Calculations on LuNaO2 (space group R-3m, no. 166) with r²SCANh, of the electrons alone, at long wavelengths yield a birefringence Δn of 0.193 and a refractive index of 1.814.

With r²SCAN, of the electrons alone, at long wavelengths, we obtain for ordered Mg0.5Cd0.5Se (space group P-4m2, no. 115) a birefringence Δn of 0.012 and a refractive index of 2.275.

Calculations on LN-type SnZnO3 with HSE06, of the electrons alone, at long wavelengths yield a birefringence Δn of 0.031 and a refractive index of 2.007.

With HSEsol, of the electrons alone, at long wavelengths, we obtain for ordered Cd0.75Zn0.25S (space group P-43m, no. 215) a birefringence Δn of 0.000 and a refractive index of 2.304.

Calculations on LiLuF4 (space group I41/a) with PBE0, of the electrons alone, at long wavelengths yield a birefringence Δn of 0.026 and a refractive index of 1.481. When LiLuF4 (I41/a) is measured, the refractive index is 1.494 (scheelite, at 632.8 nm, along c, 300 K).

Calculations on WCa2O5 (space group P2_1/c, no. 14) with HSE06, of the electrons alone, at long wavelengths yield a birefringence Δn of 0.034 and a refractive index of 1.977.

Calculations on HfGe2O6 (space group C2/c, no. 15) with HSE06, of the electrons alone, at long wavelengths yield a birefringence Δn of 0.046 and a refractive index of 1.741.

With HSE06, of the electrons alone, at long wavelengths, we obtain for alpha-V2Zn2O7 a birefringence Δn of 0.046 and a refractive index of 1.919.

Calculations on ordered Ge0.75Si0.25O2 (space group P3_221, no. 154) with r²SCANh, of the electrons alone, at long wavelengths yield a birefringence Δn of 0.020 and a refractive index of 1.640.

Calculations on ordered Ge0.5Si0.5S2 (space group I-4, no. 82) with r²SCANh, of the electrons alone, at long wavelengths yield a birefringence Δn of 0.032 and a refractive index of 2.214.

With r²SCANh, of the electrons alone, at long wavelengths, we obtain for WO3 (space group P2_1/c, no. 14) a birefringence Δn of 0.255 and a refractive index of 2.224. In experiments on WO3 (phase not stated), the refractive index is 2 (at 2000 nm, probably evaporated film).

With r²SCAN, of the electrons alone, at long wavelengths, we obtain for Sc6TeO12 (space group R-3, no. 148) a birefringence Δn of 0.039 and a refractive index of 2.084.

With PBE0, of the electrons alone, at long wavelengths, we obtain for orthorhombic perovskite AlScO3 a birefringence Δn of 0.046 and a refractive index of 1.964.

Calculations on Zr5Sc2O13 (space group R3, no. 146) with r²SCAN, of the electrons alone, at long wavelengths yield a birefringence Δn of 0.009 and a refractive index of 2.208.

Calculations on rhombohedral GaLaO3 with r²SCANh, of the electrons alone, at long wavelengths yield a birefringence Δn of 0.049 and a refractive index of 2.093.

Calculations on TiSi2O6 (space group C2/c, no. 15) with HSE06, of the electrons alone, at long wavelengths yield a birefringence Δn of 0.073 and a refractive index of 1.787.

With r²SCAN, of the electrons alone, at long wavelengths, we obtain for double perovskite ScCa2SbO6 a birefringence Δn of 0.013 and a refractive index of 1.972.

With r²SCAN0, of the electrons alone, at long wavelengths, we obtain for ZnBa2TeO6 (space group Fm-3m, no. 225) a birefringence Δn of 0.000 and a refractive index of 1.938.

With HSEsol, of the electrons alone, at long wavelengths, we obtain for ordered Mg0.5Zn0.5Te (space group P-4m2, no. 115) a birefringence Δn of 0.027 and a refractive index of 2.482.

Calculations on Al2SrO4 (space group P2_1, no. 4) with r²SCAN0, of the electrons alone, at long wavelengths yield a birefringence Δn of 0.010 and a refractive index of 1.613. In experiments on Al2SrO4 (P21), the refractive index is 1.663 (at 589 nm, greatest principal value).

Calculations on BaGe2O5 (space group Cmce) with r²SCAN, of the electrons alone, at long wavelengths yield a birefringence Δn of 0.088 and a refractive index of 1.941.

With r²SCANh, of the electrons alone, at long wavelengths, we obtain for Cu2B2Se3S (space group C2, no. 5) a birefringence Δn of 0.071 and a refractive index of 2.805.

With r²SCAN, of the electrons alone, at long wavelengths, we obtain for palmierite-type Sr3P2O8 a birefringence Δn of 0.008 and a refractive index of 1.721.

With r²SCAN, of the electrons alone, at long wavelengths, we obtain for Ga7BN8 (space group Cm) a birefringence Δn of 0.031 and a refractive index of 2.332.